DFT results

Dy2HoLi3Se6 (space group C2/m, monoclinic) / r²SCAN / electron effective mass for density of states calculations: 1.1 mₑ / electron effective density of states (Nc) at 300 K: 3.1e+19 cm^-3 / energy distance from the lowest conduction band to the next: 0.57 eV / effective mass of a hole (m*_h): 0.77 mₑ / m*_DOS,h: 2.1 mₑ / effective density of states for holes at T = 300 K: 7.9e+19 cm^-3
Ca3GeN3 (space group R-3) / r²SCAN / electron effective mass for density of states calculations: 0.92 mₑ / electron effective density of states (Nc) at 300 K: 2.2e+19 cm^-3 / energy distance from the lowest conduction band to the next: 2.11 eV / effective mass of a hole (m*_h): 1.5 mₑ / m*_DOS,h: 3.1 mₑ / effective density of states for holes at T = 300 K: 1.4e+20 cm^-3
C18H20N4O8 (space group P-1, triclinic) / r²SCAN+rVV10 / electron effective mass for density of states calculations: 9.3 mₑ / electron effective density of states (Nc) at 300 K: 7.1e+20 cm^-3 / energy distance from the lowest conduction band to the next: 0.19 eV / effective mass of a hole (m*_h): 18 mₑ / m*_DOS,h: 12 mₑ / effective density of states for holes at T = 300 K: 1e+21 cm^-3
BaCeCrO6Sr (space group P1, triclinic) / r²SCAN+U / electron effective mass for density of states calculations: 3.4 mₑ / electron effective density of states (Nc) at 300 K: 1.6e+20 cm^-3 / gap to the next-higher conduction band in the same spin channel: 1.28 eV / effective mass of a hole (m*_h): 11 mₑ / m*_DOS,h: 9.0 mₑ / effective density of states for holes at T = 300 K: 6.8e+20 cm^-3
Ag2GeTe4Tl2 (space group Fmm2, orthorhombic) / r²SCAN+rVV10 / electron effective mass for density of states calculations: 0.32 mₑ / electron effective density of states (Nc) at 300 K: 4.6e+18 cm^-3 / energy distance from the lowest conduction band to the next: 1.19 eV / effective mass of a hole (m*_h): 0.35 mₑ / m*_DOS,h: 0.69 mₑ / effective density of states for holes at T = 300 K: 1.4e+19 cm^-3
F5HMg2Rb2 (space group P4/mmm, tetragonal) / r²SCAN / electron effective mass for density of states calculations: 0.99 mₑ / electron effective density of states (Nc) at 300 K: 2.5e+19 cm^-3 / energy distance from the lowest conduction band to the next: 1.42 eV / effective mass of a hole (m*_h): 2.5 mₑ / m*_DOS,h: 2.5 mₑ / effective density of states for holes at T = 300 K: 1e+20 cm^-3
La8N14OSi5 (space group P-1, triclinic) / r²SCAN / electron effective mass for density of states calculations: 7.3 mₑ / electron effective density of states (Nc) at 300 K: 5e+20 cm^-3 / energy distance from the lowest conduction band to the next: 0.06 eV / effective mass of a hole (m*_h): 1.5 mₑ / m*_DOS,h: 2.4 mₑ / effective density of states for holes at T = 300 K: 9.3e+19 cm^-3
BiMnO3 (bismuth manganite) (space group P21/c, monoclinic) / r²SCAN+U / electron effective mass for density of states calculations: 1.7 mₑ / electron effective density of states (Nc) at 300 K: 5.8e+19 cm^-3 / gap to the next-higher conduction band in the same spin channel: 0.00 eV / separation between E_c↑ and E_c↓: 1.52 eV / effective mass of a hole (m*_h): 1.2 mₑ / m*_DOS,h: 1.8 mₑ
Cl5Cs3Ni (space group P-1, triclinic) / r²SCAN+U+rVV10 / electron effective mass for density of states calculations: 31 mₑ / electron effective density of states (Nc) at 300 K: 4.4e+21 cm^-3 / gap to the next-higher conduction band in the same spin channel: 0.02 eV / effective mass of a hole (m*_h): 4.9 mₑ / m*_DOS,h: 7.6 mₑ / effective density of states for holes at T = 300 K: 5.3e+20 cm^-3
YFeIrO6 (space group P-31c) / r²SCAN+U / electron effective mass for density of states calculations: 1.4 mₑ / electron effective density of states (Nc) at 300 K: 4e+19 cm^-3 / gap to the next-higher conduction band in the same spin channel: 0.23 eV / separation between E_c↑ and E_c↓: 1.23 eV / effective mass of a hole (m*_h): 3.1 mₑ / m*_DOS,h: 5.8 mₑ
N4NpY2 (space group Pbam, orthorhombic) / r²SCAN / electron effective mass for density of states calculations: 2.8 mₑ / electron effective density of states (Nc) at 300 K: 1.2e+20 cm^-3 / gap to the next-higher conduction band in the same spin channel: 0.00 eV / effective mass of a hole (m*_h): 6.6 mₑ / m*_DOS,h: 7.9 mₑ / effective density of states for holes at T = 300 K: 5.6e+20 cm^-3
C6H12N2O7P2 (space group P-1, triclinic) / r²SCAN+rVV10 / electron effective mass for density of states calculations: 9.6 mₑ / electron effective density of states (Nc) at 300 K: 7.4e+20 cm^-3 / energy distance from the lowest conduction band to the next: 0.06 eV / effective mass of a hole (m*_h): 10 mₑ / m*_DOS,h: 7.5 mₑ / effective density of states for holes at T = 300 K: 5.2e+20 cm^-3